DFT results

1. fcc cobalt (0 0 1) surface, slab thickness = 5.3 Å: PW91 electron work function 4.74 eV [observed: Co (fcc, Fm-3m): work function = 5 eV]
2. In2Ga5P7 (R3m), Zn substituting for Ga (site 4 of 5), 20% Zn: PBE+D3(BJ) computed maximum gap around the Fermi energy 0.424 eV, computed HOMO-LUMO gap 0.000 eV
3. orthorhombic AgPAsI (1 1 0) surface (Pmm2, no. 25), slab thickness = 11.0 Å: DFT-LDA (remark: doubtful: it includes the strain energy of another functional's geometry) surface formation energy -0.05 J m-2
4. rock salt magnesium sulfide (Fm-3m, no. 225), neutral oxygen in an interstitial position, 32-atom supercell, Mg-rich conditions: WC (remark: doubtful: it includes the strain energy of another functional's geometry) defect formation enthalpy ΔHf -0.71 eV
5. monoclinic NbWSi4 (1 0 0) surface (C2/m, no. 12), slab thickness = 16.1 Å: GGA-PBE surface formation energy 2.07 J m-2
6. triclinic Mg3ZnCl8 (P1, no. 1): SevenNet-l3i5 (machine-learned potential) polycrystalline shear wave velocity 1.375 km/s, Debye characteristic temperature from elastic data 141.9 K
7. tetragonal Ga4P3As (P-4m2, no. 115), aluminum replacing gallium (next to 2 As and 2 P), 1/16 substitution: DFT-LDA substitutional energy -0.31 eV
8. TiMoS4 (P-6m2), Hf substituting for Ti, 1 in 4: r2SCAN+rVV10 mean density of states in a window of roughly ±0.4 eV centred on EF 0.159 states/eV per atom
9. Sn2GeSb6Se6Te6, two-dimensional crystal: GGA-PBE (remark: doubtful) IP 5.09 eV
10. cubic Laves phase HfZn2, neutral hafnium vacancy, simulation box of 24 atoms: GGA-PBE (remark: doubtful) mean density of states in a window of roughly ±0.4 eV centred on EF 0.727 states/eV per atom
11. bcc tungsten: GGA-PBE lattice parameter a 3.183 Å [observed: a = 3.165 Å (cubic, 293 K, asymmetric X-ray film method)]
12. hexagonal MgY2C2 (P-6m2, no. 187), silver replacing magnesium, 1/7 substitution: GGA-PBEsol substitutional energy 1.12 eV